trigonal SnGa2Pt9 (P-3m1) by DFT (PBEsol) => density 18.37 g/cm³, mean distance to the nearest neighbour 2.750 Å, lattice constant a 5.561 Å, lattice constant c 6.798 Å, mean distance from Ga to its 12 nearest neighbours 2.770 Å, mean distance from Sn to its 12 nearest neighbours 2.796 Å
Y3LuN4 (Pm-3m) by DFT (PBE) => density 7.176 g/cm³, mean distance to the nearest neighbour 2.433 Å, lattice constant a 4.865 Å, mean distance from Y to its 6 nearest neighbours 2.433 Å, mean distance from Lu to its 6 nearest neighbours 2.433 Å
triclinic In12P6As3Bi2Sb (P1) by DFT (PBEsol) => density 5.612 g/cm³, mean distance to the nearest neighbour 2.600 Å, lattice constant a 8.667 Å, lattice constant b 9.667 Å, lattice constant c 9.686 Å, mean distance from Sb to its 4 nearest neighbours 2.771 Å
Rb3Ge3Br2ClI6 (Cm) by DFT (PBEsol) => density 4.302 g/cm³, mean distance to the nearest neighbour 2.873 Å, lattice constant a 13.45 Å, lattice constant b 8.257 Å, lattice constant c 9.968 Å, β of the conventional cell 93.46 °
Cu4Zr3Pd (Im-3m) by DFT (PBEsol) => density 8.334 g/cm³, mean distance to the nearest neighbour 2.738 Å, lattice constant a 6.323 Å, mean distance from Zr to its 8 nearest neighbours 2.738 Å, mean distance from Pd to its 8 nearest neighbours 2.738 Å
tetragonal PbSnCs2I6 (P4/m) by DFT (PBE) => density 4.507 g/cm³, mean distance to the nearest neighbour 3.351 Å, mean distance from Sn to its 6 nearest neighbours 3.191 Å, mean distance from Pb to its 6 nearest neighbours 3.231 Å
tetragonal Ag2LaLi (P4/mmm) by DFT (PBEsol) => density 6.742 g/cm³, mean distance to the nearest neighbour 3.076 Å, mean distance from Li to its 8 nearest neighbours 3.076 Å, mean distance from La to its 8 nearest neighbours 3.076 Å
orthorhombic Sc3ZrB2C4 (Amm2) by r2SCAN meta-GGA => density 4.124 g/cm³, mean distance to the nearest neighbour 1.784 Å, lattice constant a 4.726 Å, lattice constant b 4.724 Å, lattice constant c 10.67 Å, mean distance from Sc to its 5 nearest neighbours 2.339 Å
Cd2SnGeO6 (R3) by DFT (PBEsol) => density 7.455 g/cm³, mean distance to the nearest neighbour 1.987 Å, lattice constant a 5.419 Å, lattice constant c 13.46 Å, mean distance from Cd to its 6 nearest neighbours 2.380 Å
tetragonal Sr2TeS (P4/mmm) by DFT (PBEsol) => density 4.394 g/cm³, mean distance to the nearest neighbour 3.162 Å, mean distance from Te to its 6 nearest neighbours 3.163 Å, mean distance from S to its 6 nearest neighbours 3.163 Å
tetragonal Pb2SnSr (P4/mmm) by DFT (PBE) => density 8.248 g/cm³, mean distance to the nearest neighbour 3.527 Å, lattice constant a 4.988 Å, lattice constant c 5.024 Å, mean distance from Pb to its 12 nearest neighbours 3.535 Å, mean distance from Sn to its 12 nearest neighbours 3.535 Å
monoclinic MoW3S4Te4 (Pm) by r2SCAN+D3(BJ) => density 8.199 g/cm³, mean distance to the nearest neighbour 2.513 Å, lattice constant a 5.785 Å, lattice constant b 3.343 Å, lattice constant c 13.47 Å, β of the conventional cell 90.02 °
monoclinic Ca4SeS3O12 (Pm) by DFT (PBE) => density 3.015 g/cm³, mean distance to the nearest neighbour 1.754 Å, lattice constant a 5.144 Å, lattice constant b 8.434 Å, lattice constant c 6.696 Å, β of the conventional cell 90.40 °
trigonal Ti3SrBa2O9 (P-3m1) by DFT-LDA => density 5.985 g/cm³, mean distance to the nearest neighbour 2.118 Å, lattice constant a 5.542 Å, lattice constant c 6.779 Å, mean distance from Ba to its 12 nearest neighbours 2.777 Å, mean distance from Sr to its 12 nearest neighbours 2.755 Å
orthorhombic In2Ag3Cd3 (Fmmm) by r2SCAN meta-GGA => density 9.167 g/cm³, mean distance to the nearest neighbour 3.038 Å, lattice constant a 8.498 Å, lattice constant b 8.687 Å, lattice constant c 8.740 Å, mean distance from Ag to its 12 nearest neighbours 3.055 Å
cubic GaAl3N4 (Pm-3m) by DFT (PBEsol) => density 4.999 g/cm³, mean distance to the nearest neighbour 2.047 Å, lattice constant a 4.095 Å, mean distance from Al to its 6 nearest neighbours 2.047 Å, mean distance from Ga to its 6 nearest neighbours 2.047 Å